First-principles data

Formula & Case & Theory & Shortest nonbonded distance from adsorbate N to surface Mg [Å] \\
\hline
SiH3(NMe2) adsorbed on fluorinated MgO(111), with 13.1 bridging F per nm² & coverage 1.09 per nm², intact & r²SCAN+rVV10 & 3.58 \\